First-principles data

When the reaction SiMe3(NEt2) → C7H18NSi* + H* (by C-H scission; SiMe3(NEt2) = (diethylamino)trimethylsilane) on bare ruthenium(0001) (supercell area of 1.01 nm²) is calculated with r²SCAN+rVV10, the Bader net atomic charge of the reacting Ru at the saddle point is 0.07 e, the Bader net atomic charge of the reacting C at the saddle point is -0.95 e and the Bader net atomic charge of the reacting H at the saddle point is -0.02 e.